## orthorhombic V2Ru2Ga (Cmcm), (010) face, 10.6-Å-thick slab
optB86b-vdW results
density of states within about 0.2 eV of the Fermi level: 1.072 states/eV per atom

## hexagonal ThNiAl (P-62m), (10-10) face, 6.0-Å-thick slab
PBEsol results
density of states within about 0.2 eV of the Fermi level: 0.852 states/eV per atom